Calculated properties

r²SCAN gives CrV6W in Cmmm, No. 65 an unscreened plasma frequency of 4.89 eV, an rms Fermi velocity ⟨v_F²⟩^(1/2) of 3.15 ×10⁵ m/s, a ρ0 × λ of 7.11 ×10⁻¹⁶ Ω m², an ωp,min of 3.54 eV, a largest principal plasma frequency of 6.29 eV and an electrical resistivity times electron mean free path (ρ·λ) for transport along the best axis of 4.51 ×10⁻¹⁶ Ω m². r²SCAN gives YAu8In2 in C2/m an unscreened plasma frequency of 5.23 eV, an rms Fermi velocity ⟨v_F²⟩^(1/2) of 8.21 ×10⁵ m/s, a ρ0 × λ of 15.6 ×10⁻¹⁶ Ω m², an ωp,min of 4.35 eV, a largest principal plasma frequency of 5.96 eV and an electrical resistivity times electron mean free path (ρ·λ) for transport along the best axis of 12.5 ×10⁻¹⁶ Ω m². r²SCAN gives AlPd3Pt2 in Cmmm, No. 65 an unscreened plasma frequency of 5.08 eV, an rms Fermi velocity ⟨v_F²⟩^(1/2) of 4.57 ×10⁵ m/s, a ρ0 × λ of 9.95 ×10⁻¹⁶ Ω m², an ωp,min of 4.53 eV, a largest principal plasma frequency of 5.87 eV and an electrical resistivity times electron mean free path (ρ·λ) for transport along the best axis of 7.22 ×10⁻¹⁶ Ω m². r²SCAN predicts that Ca2CuRh3Sb4 in P-4m2, No. 115 has an unscreened plasma frequency of 4.42 eV, an rms Fermi velocity ⟨v_F²⟩^(1/2) of 5.69 ×10⁵ m/s, a ρ0 × λ of 15.0 ×10⁻¹⁶ Ω m², an ωp,min of 3.23 eV, a largest principal plasma frequency of 4.91 eV and an electrical resistivity times electron mean free path (ρ·λ) for transport along the best axis of 12.3 ×10⁻¹⁶ Ω m². r²SCAN predicts that Fe2Rh3 in I4/mmm, No. 139 has an unscreened plasma frequency of 5.15 eV, an rms Fermi velocity ⟨v_F²⟩^(1/2) of 7.11 ×10⁵ m/s, a ρ0 × λ of 14.9 ×10⁻¹⁶ Ω m², an ωp,min of 4.54 eV, a largest principal plasma frequency of 5.44 eV and an electrical resistivity times electron mean free path (ρ·λ) for transport along the best axis of 12.8 ×10⁻¹⁶ Ω m². r²SCAN predicts that TmZn3 in Pnma has an unscreened plasma frequency of 3.97 eV, an rms Fermi velocity ⟨v_F²⟩^(1/2) of 5.18 ×10⁵ m/s, a ρ0 × λ of 17.2 ×10⁻¹⁶ Ω m², an ωp,min of 3.30 eV, a largest principal plasma frequency of 4.56 eV and an electrical resistivity times electron mean free path (ρ·λ) for transport along the best axis of 13.1 ×10⁻¹⁶ Ω m². r²SCAN gives As2Cr3Fe3Ge in P-62m, No. 189 an unscreened plasma frequency of 3.15 eV, an rms Fermi velocity ⟨v_F²⟩^(1/2) of 2.95 ×10⁵ m/s, a ρ0 × λ of 18.4 ×10⁻¹⁶ Ω m², an ωp,min of 2.67 eV, a largest principal plasma frequency of 3.93 eV and an electrical resistivity times electron mean free path (ρ·λ) for transport along the best axis of 13.7 ×10⁻¹⁶ Ω m². r²SCAN gives AlGe2La6 in Immm, No. 71 an unscreened plasma frequency of 1.51 eV, an rms Fermi velocity ⟨v_F²⟩^(1/2) of 2.15 ×10⁵ m/s, a ρ0 × λ of 50.9 ×10⁻¹⁶ Ω m², an ωp,min of 1.10 eV, a largest principal plasma frequency of 1.89 eV and an electrical resistivity times electron mean free path (ρ·λ) for transport along the best axis of 35.5 ×10⁻¹⁶ Ω m². r²SCAN gives AlHfIr2 in P4/mmm, No. 123 an unscreened plasma frequency of 6.24 eV, an rms Fermi velocity ⟨v_F²⟩^(1/2) of 8.26 ×10⁵ m/s, a ρ0 × λ of 11.2 ×10⁻¹⁶ Ω m², an ωp,min of 5.76 eV, a largest principal plasma frequency of 7.10 eV and an electrical resistivity times electron mean free path (ρ·λ) for transport along the best axis of 8.72 ×10⁻¹⁶ Ω m². r²SCAN predicts that La2IrAgZn4 in Amm2 has an unscreened plasma frequency of 3.31 eV, an rms Fermi velocity ⟨v_F²⟩^(1/2) of 4.11 ×10⁵ m/s, a ρ0 × λ of 19.7 ×10⁻¹⁶ Ω m², an ωp,min of 2.68 eV, a largest principal plasma frequency of 3.96 eV and an electrical resistivity times electron mean free path (ρ·λ) for transport along the best axis of 14.5 ×10⁻¹⁶ Ω m². r²SCAN predicts that AuPt2Ru in R-3m, No. 166 has an unscreened plasma frequency of 6.43 eV, an rms Fermi velocity ⟨v_F²⟩^(1/2) of 4.77 ×10⁵ m/s, a ρ0 × λ of 6.57 ×10⁻¹⁶ Ω m², an ωp,min of 5.28 eV, a largest principal plasma frequency of 6.93 eV and an electrical resistivity times electron mean free path (ρ·λ) for transport along the best axis of 5.62 ×10⁻¹⁶ Ω m². r2SCAN+rVV10 predicts that 1T-RhTe2 in P-3m1 has an unscreened plasma frequency of 5.33 eV, an rms Fermi velocity ⟨v_F²⟩^(1/2) of 7.01 ×10⁵ m/s, a ρ0 × λ of 12.8 ×10⁻¹⁶ Ω m², an ωp,min of 4.31 eV, a largest principal plasma frequency of 5.78 eV and an electrical resistivity times electron mean free path (ρ·λ) for transport along the best axis of 11.0 ×10⁻¹⁶ Ω m². r²SCAN gives ordered Sr0.5Ca0.5Au5 in Pmmm, No. 47 an unscreened plasma frequency of 5.91 eV, an rms Fermi velocity ⟨v_F²⟩^(1/2) of 9.81 ×10⁵ m/s, a ρ0 × λ of 14.4 ×10⁻¹⁶ Ω m², an ωp,min of 4.76 eV, a largest principal plasma frequency of 7.63 eV and an electrical resistivity times electron mean free path (ρ·λ) for transport along the best axis of 9.22 ×10⁻¹⁶ Ω m². r²SCAN predicts that Y2MoRu5B2 in P4/mbm has an unscreened plasma frequency of 3.58 eV, an rms Fermi velocity ⟨v_F²⟩^(1/2) of 3.74 ×10⁵ m/s, a ρ0 × λ of 15.6 ×10⁻¹⁶ Ω m², an ωp,min of 2.86 eV, a largest principal plasma frequency of 4.70 eV and an electrical resistivity times electron mean free path (ρ·λ) for transport along the best axis of 9.26 ×10⁻¹⁶ Ω m². r²SCAN predicts that Ga3Ti2V in Immm, No. 71 has an unscreened plasma frequency of 2.93 eV, an rms Fermi velocity ⟨v_F²⟩^(1/2) of 3.21 ×10⁵ m/s, a ρ0 × λ of 19.1 ×10⁻¹⁶ Ω m², an ωp,min of 2.25 eV, a largest principal plasma frequency of 3.93 eV and an electrical resistivity times electron mean free path (ρ·λ) for transport along the best axis of 10.6 ×10⁻¹⁶ Ω m². r2SCAN+U predicts that Ac3CoCu2O9 in P-3m1, No. 164 has an unscreened plasma frequency of 1.41 eV, an rms Fermi velocity ⟨v_F²⟩^(1/2) of 3.92 ×10⁵ m/s, a ρ0 × λ of 113 ×10⁻¹⁶ Ω m², an ωp,min of 1.38 eV, a largest principal plasma frequency of 1.46 eV and an electrical resistivity times electron mean free path (ρ·λ) for transport along the best axis of 111 ×10⁻¹⁶ Ω m².